Simulation summary

CaIn<sub>4</sub>Ga<sub>2</sub> in P4/nbm | r2SCAN | unscreened plasma energy of free electrons 4.60 eV | least unscreened plasma energy over polarisations 3.34 eV | lowest plasmon 11.78 eV | plasmonic quality −ε1/ε2 at 633 nm 0.10 | sunlight absorbed by an opaque piece 33 % | daylight through a 10 nm film 11 %
Cs<sub>2</sub>TiBr<sub>2</sub>F<sub>4</sub> in I4/mmm | r2SCAN+rVV10 | calculated band gap 3.04 eV